DFT results

hydroxylated m-HfO$_2$(001) slab with 7.6 bridge-bonded OH per nm² of surface, Cl atom (bonded to Mo, and to Hf of the surface; accepting an H bond from O) of intact adsorbed MoO2Cl2, coverage 0.95 per nm² by HSE06 ΔSCF on r2SCAN+rVV10 geometries (remark: its lab check passed, but had no case like this) => E$_B$(Cl 2p3/2) (adsorbate-free surface E$_{vac}$ = 0, calibrated to one experimental line) 203.56 eV
bare (111)-oriented aluminum surface, Cl atom (bonded to Al of the surface; one of 2 alike) of the adsorbed product of the step SiH2Cl* → SiH2* + Cl* (earlier: SiH2Cl2 dissociates at its bond to Cl), coverage 0.91 per nm² by PBEsol ΔSCF on r2SCAN+rVV10 geometries (remark: its lab check passed, but had no case like this; the product may have lower forms) => Cl 2p3/2 binding energy (referenced to the Fermi level, calibrated to one measured line) 198.17 eV
bare (10-10) facet of hexagonal wurtzite ZnO, Cl atom (bonded to 2 Zn of the surface) of reacted SiMe3Cl (split into C3H9Si (on O) and Cl (on Zn)), coverage 0.75 per nm² by PBEsol ΔSCF on r2SCAN+rVV10 geometries (remark: its lab check passed, but had no case like this; other products may be lower) => E$_B$(Cl 2p3/2) (adsorbate-free surface E$_{vac}$ = 0, calibrated to one experimental line) 203.76 eV
silicon (100) surface (2×1) whose dimers each carry one hydrogen atom and one NH$_2$ group, with all the groups on the same side of the row, Cl atom (bonded to Si; Cl-Si 2.13 Å) of intact adsorbed SiCl4, coverage 0.85 per nm² by HSE06 ΔSCF on r2SCAN+rVV10 geometries (remark: its lab check passed, but had no case like this) => E$_B$(Cl 2p3/2) (adsorbate-free surface E$_{vac}$ = 0, calibrated to one experimental line) 203.14 eV
bare cubic TaN(100), distorted, Cl atom (bonded to W) of intact adsorbed WCl5, coverage 0.65 per nm² by r2SCAN ΔSCF on r2SCAN+rVV10 geometries (remark: its lab check passed, but had no case like this; the thin slab distorts; the surface is metastable, as it has a lower form; the slab is probably too thin, so it may be 0.4 eV off) => Cl 2p3/2 binding energy (referenced to the Fermi level, calibrated to one measured line) 197.64 eV
bare GaAs(110), Cl atom (bonded to Ga of the surface) of the adsorbed product of the step TiCl4 → TiCl3* + Cl*, coverage 0.74 per nm² by HSE06 ΔSCF on r2SCAN+rVV10 geometries (remark: its lab check passed, but had no case like this; the product may have lower forms) => E$_B$(Cl 2p3/2) (adsorbate-free surface E$_{vac}$ = 0, calibrated to one experimental line) 202.81 eV
bare (10-10) face of GaN, Cl atom (bonded to 2 Ga of the surface) of reacted Si2Cl6 (split into Cl4Si2 (on Ga and N) and 2 × Cl (on Ga)), coverage 1.01 per nm² by r2SCAN ΔSCF on r2SCAN+rVV10 geometries (remark: its lab check passed, but had no case like this; other products may be lower) => E$_B$(Cl 2p3/2) (adsorbate-free surface E$_{vac}$ = 0, calibrated to one experimental line) 203.98 eV
bare a-Al$_2$O$_3$, Cl atom (in Cl3Zr; bonded to Zr; one of 2 alike) of reacted ZrCl4 (split into Cl3Zr (on Al and O) and Cl (on Al)), coverage 0.90 per nm² by r2SCAN ΔSCF on r2SCAN+rVV10 geometries (remark: its lab check passed, but had no case like this; one small patch, and a learned potential made the glass; other products may be lower) => E$_B$(Cl 2p3/2) (adsorbate-free surface E$_{vac}$ = 0, calibrated to one experimental line) 204.92 eV
bare monoclinic ZrO2(-111), Cl atom (bonded to Si) of intact adsorbed SiHCl3, coverage 0.75 per nm² by r2SCAN ΔSCF on r2SCAN+rVV10 geometries (remark: its lab check passed, but had no case like this; at best metastable, as a reacted form is lower) => E$_B$(Cl 2p3/2) (adsorbate-free surface E$_{vac}$ = 0, calibrated to one experimental line) 204.13 eV
bare Si0.5Ge0.5(100), with buckled dimers (p(2×2)), Cl atom (in ClH2Si; bonded to Si) of reacted SiH2Cl2 (split into ClH2Si (on Ge) and Cl (on Si)), coverage 0.82 per nm² by r2SCAN ΔSCF on r2SCAN+rVV10 geometries (remark: its lab check passed, but had no case like this; one random arrangement of the alloy; other products may be lower) => E$_B$(Cl 2p3/2) (adsorbate-free surface E$_{vac}$ = 0, calibrated to one experimental line) 204.58 eV
bare (100) face of TiN, Cl atom (in C2H6ClSi; bonded to Si, and to Ti of the surface) of reacted SiMe2Cl2 (split into C2H6ClSi (on Ti) and Cl (on Ti)), coverage 0.86 per nm² by r2SCAN ΔSCF on r2SCAN+rVV10 geometries (remark: its lab check passed, but had no case like this; other products may be lower) => Cl 2p3/2 binding energy (referenced to the Fermi level, calibrated to one measured line) 199.58 eV
amorphous Al$_2$O$_3$ film on amorphous InGaZnO$_4$, added Cl atom (bonded to 1 Ga at 2.41 Å and 1 Zn at 2.46 Å with an angle of 142°; 0.6 Å into the amorphous InGaZnO4 from the interface) at an O vacancy with added 2 Cl (charge 0; 0.9 Å into the amorphous InGaZnO4 from the interface) in a stack by PBEsol ΔSCF on HSE06 geometries (remark: atoms' shifts narrowly missed their lab check; one small model of the interface; includes a wider rearrangement of the stack) => Cl 2p3/2 core-level binding energy referenced to the a-InGaZnO$_4$ VBM (calibrated against one experimental line) 197.15 eV